Calculated properties

Re2AuNaO8 in I-4 by revPBE (remark: doubtful: it includes the strain energy of another functional's geometry) -> E_f -1.23 eV/atom
AlIn2B3N6 in P3m1 by r²SCAN+rVV10 -> density of states within about 0.4 eV of the Fermi energy 0.334 states/eV per atom
NiSi2 in Fm-3m by DFT (PBE) -> lattice constant a 5.444 Å, ρ 4.729 g/cm3, average nearest-neighbor distance ⟨dNN⟩ 2.357 Å, shortest Ni–X distance (X any atom) 2.357 Å [lab value: a = 5.406 Å (cubic), density 4.83 g/cm³ (cubic, 298 K)]
Sn2Ag3Ni3 in Pm by r2SCAN meta-GGA -> E_f 0.07 eV/atom